When Nb(CH2)(CH3)* → Nb(CH3)* + CH2* on Si-terminated NbSi2(10-12) is calculated with r2SCAN+rVV10//rev-vdW-DF2 (remark: this method puts whole depositions too far uphill), the reaction energy for separately adsorbed reactants and products is -0.05 eV.
When Pd substituting for one Al atom in the top layer of Al/Ni-terminated NiAl(110) is calculated with r2SCAN+rVV10 on rescaled rev-vdW-DF2 geometries (remark: the same calculation in rev-vdW-DF2 missed its lab check on pure metals), the substitution energy of Pd for Al relative to bulk Pd and bulk Al is 1.12 eV and the segregation energy E_seg with respect to the same type of site at a depth of 4.2 Å (negative if this site is favoured) is 0.11 eV.
We ran r2SCAN+rVV10//rev-vdW-DF2 on the reaction Ta(CH3)3Cl* + AlH(CH3)2Cl* → TaH(CH3)3Cl* + Al(CH3)2Cl* on the Al-terminated Al3Ta(110) surface (remark: this method puts whole depositions too far uphill) and found that its reaction energy for separately adsorbed reactants and products is -0.33 eV.
When TiI3 adsorbed on Al-terminated Al3Ti(110) is calculated with rev-vdW-DF2, the minimum Ti-Ti bond length between adsorbate and surface is 2.64 angstrom, the closest Ti(ads)–Al(surf) contact is 2.88 angstrom, the closest I(ads)–Al(surf) contact is 2.90 angstrom and the maximum Ti-I bond length within the adsorbate is 2.81 angstrom.
We ran r2SCAN on r2SCAN+rVV10 geometries on a C atom (bonded to 3 H and C; one of 2 alike) of intact adsorbed SiH3(NEt2) on clean (110)-oriented RuAl surface (θ = 1.00 nm⁻²) (remark: at best metastable, as a reacted form is lower) and found that its atoms-in-molecules (AIM) charge on C in the ground state is -0.01 e, its final-state partial charge on C from Bader analysis, including the charge of the core hole is -1.15 e and its adsorbate Bader electron gain in the core-hole state (overstates charge transfer) is 0.37.
We ran PBEsol on HSE06 geometries on the V_O-V_Hf associate in o-HfO2 (space group Pca21, orthorhombic) (charge -1, spin 1/2, on the O site with 3 Hf at a mean 2.10 Å, about C1 symmetry, nucleus: Hf with 7 O at 2.03 to 2.25 Å, 2.08 Å from the atom with the most spin) (remark: this charge is never the stable one; the electron may be partly the host's own; the isotropic part lacks core polarization) and found that its isotropic hyperfine coupling constant of ¹⁷⁷Hf is -17.8 MHz and its ¹⁷⁷Hf anisotropic hyperfine parameter b (A∥ = a + 2b) is 0.32 MHz.
We ran B3LYP-D4/C-PCM on the intermediate in the aqueous cleavage of the B-N bond of B(OH)2-NHB(NH2)2 (a cluster model of boron nitride) by HF (3 further explicit waters, etchant at 1 mol/L, associative path; at this point: adduct) and found that its length of the B–N bond to the leaving group is 1.649 angstrom, its B–F bond distance (new bond) is 1.429 angstrom and its bond angle between the newly attached and departing groups is 103 deg.
We ran B2GP-PLYP-D3(BJ)//ωB97X-D3(BJ) on gaseous RuO3F2 (name: difluorotrioxoruthenium) (remark: not checked against measurements) and found that its vertical ionization potential is 13.60 eV, its adiabatic electron affinity (EA_a) is 4.46 eV and its VDE of the anion is 5.58 eV.
When an O atom (bonded to 3 In and 1 Ga; 2.88 Å from the defect) at an O vacancy holding one H (charge +1; as H on metal; the missing O was bonded to 3 In; nearest metals In at 2.0 Å, In at 2.1 Å, In at 2.5 Å, Ga at 3.2 Å and In at 3.5 Å) in amorphous ternary oxide containing indium and gallium in a mole ratio of 1 to 1 is calculated with LAK on r2SCAN geometries (remark: such values missed their lab check; a learned potential made the glass), the electric quadrupole coupling constant C_Q of the O-17 nucleus is 1.87 MHz.
We ran r2SCAN meta-GGA on an O atom (bonded to 5 Zn at 2.01 to 2.13 Å) in amorphous ternary oxide containing indium and zinc in a mole ratio of 1 to 5 (defect-free quenched configuration #1) (remark: such values missed their lab check; a learned potential made the glass) and found that its electric quadrupole coupling constant C_Q of the O-17 nucleus is -1.85 MHz and its asymmetry ηQ of the quadrupole coupling tensor is 0.27.
When a single In adatom on the Cu(111) surface (no reaction with the surface) is calculated with DFT (PBEsol) (remark: the same calculation in r2SCAN+rVV10 missed its lab check), the single-atom adsorption strength relative to the gas-phase atom (higher = more strongly bound) is 2.91 eV.
We ran PBEsol ΔSCF on r2SCAN+rVV10 geometries on a surface Al atom (bonded to 5 O, and to Br of the adsorbate; 2.0 Å below the adsorbate-free surface's top heavy atom) beside intact adsorbed HfBr4 on Al2O3 (amorphous, 7.2 surface OH per nm²) (θ = 0.90 nm⁻²) (remark: its lab check passed, but had no case like this; one small patch, and a learned potential made the glass; the surface is metastable, as it has a lower form; its calibration, in a metal, may not carry over; a bond of the surface opens) and found that its Al 2p3/2 binding energy (referenced to the vacuum level of the adsorbate-free surface, calibrated to one measured line) is 79.40 eV.
When the H_i-V_Si associate in zinc-blende SiGe (C_3v configuration, -1 charge state, in the ordered alloy) is calculated with PBEsol at r2SCAN's lattice (remark: the ground state's spin is unsure; another spin is lower in r2SCAN), the H-Ge bond distance at the defect in the 64-site cell with one k-point is 1.567 angstrom.
When the dissociation of adsorbed CH2NH into adsorbed CH2 and NH on the Si-terminated C54 TiSi2(111) surface is calculated with rev-vdW-DF2, the C–N distance in the transition state, breaking bond is 2.26 angstrom, the magnitude of the TS imaginary frequency with the slab atoms held fixed is 312 cm-1, the Bader charge on the adsorbate in the transition state (net) is -1.83 e and the ZPE correction to the forward barrier is -0.12 eV.
We ran ωB97M-V//ωB97X-D3(BJ) on the gas-phase dissociation AlClBr⁺ → AlBr⁺ + Cl (remark: not checked against measurements) and found that its E_diss at 0 K is 4.36 eV.
We ran r2SCAN on HSE06 geometries on a Cu_Si center in quartz (SiO2) (space group P3221, trigonal) (charge -2, spin 1/2, about C2 symmetry, nucleus: O with 1 Si at 1.55 Å and 1 Cu at 1.87 Å, 1.87 Å from the atom with the most spin, mean of 2 alike) and found that its ¹⁷O quadrupolar coupling constant CQ is -2.84 MHz and its Voronoi atomic spin population ρ is 0.062 electrons.